DFT results

crystal; system; theory; peak restoring force on the TiO group [eV/Å]; height gain of the TiO at peak restoring force [Å]; angle between the TiO velocity and the surface normal at the moment of escape [deg]; surface-parallel component of the TiO translational energy at escape [eV]; internal (rotational + vibrational) kinetic energy of the ejected TiO as it comes clear [eV]; substrate kinetic energy as TiO escapes from the surface [eV]
initially adsorbate-free TiN(100) slab with O added at an areal density of 8.4 nm⁻²; recoil ejection of TiO from the surface, kick along the outward normal to the group TiO as a whole with ligands that it shared with its neighbours, which has 1 Ti-N, 3 Ti-O and 1 O-Ti bonds to the surface and whose Ti lies 0.25 Å below the highest atom, 0.71 nm² cell at 0 K, one trajectory after a recoil of 16.47 eV; r²SCAN molecular dynamics; 6.07; 0.970; 26; 0.22; 0.81; 1.68